{"compound": "Mo", "space_group": "Im-3m", "system": "F-H pair (F off-centre on a vacant Mo site and interstitial H), 108-site supercell, 2.37 Å apart, sharing no host neighbours, F beside 5 Mo, H beside 3 Mo", "method": "PBEsol on rescaled r2SCAN geometries", "remark": "not checked against measurements; may include binding to the vacancy beside F; the interaction reaches far, so further shells and periodic images may matter", "E_bind (> 0 attractive, < 0 repulsive) [eV]": 0.994}